DFT results

At the r²SCAN level, a nitrogen interstitial defect in ZrAl3-type MgPd3 shows an E_bind (single N interstitial) of -1.06 eV, an effective volume of one added nitrogen atom of 10.3 Å³ and a N-induced change in net cell magnetic moment (one atom added) of 0.00 μB.

According to r²SCAN, interstitial N in beta-CdP2 (P43212) (remark: with the framework broken) has an E_bind (single N interstitial) of -1.54 eV.

At the PBEsol level, a nitrogen interstitial defect in niobium boride (Nb3B2) (P4/mbm) (remark: sensitive to the k-mesh) shows an E_bind (single N interstitial) of 0.24 eV.

According to r²SCAN, a nitrogen interstitial defect in HfSi2O6 (C2/c) (remark: with one O atom pushed out of its site, with the framework broken) has an E_bind (single N interstitial) of -3.93 eV.

According to r²SCAN, interstitial N in ScZr3O (Pm-3m) has an E_bind (single N interstitial) of 3.78 eV, an effective volume of one added nitrogen atom of 4.3 Å³ and a N-induced change in net cell magnetic moment (one atom added) of 0.00 μB.

According to r²SCAN, a nitrogen interstitial defect in titanium vanadium carbide (Ti2V3C4) (C2/m) has an E_bind (single N interstitial) of 2.62 eV, an effective volume of one added nitrogen atom of 0.9 Å³ and a N-induced change in net cell magnetic moment (one atom added) of 0.00 μB.

At the r²SCAN level, a nitrogen interstitial defect in intermetallic RhZn (Pm-3m) shows an E_bind (single N interstitial) of -1.77 eV, an effective volume of one added nitrogen atom of 9.8 Å³ and a N-induced change in net cell magnetic moment (one atom added) of 0.00 μB.

According to r²SCAN, a nitrogen interstitial defect in ordered Hf2.5Zr0.5C2 (C2/m) has an E_bind (single N interstitial) of 4.78 eV, an effective volume of one added nitrogen atom of -1.5 Å³ and a N-induced change in net cell magnetic moment (one atom added) of 0.00 μB.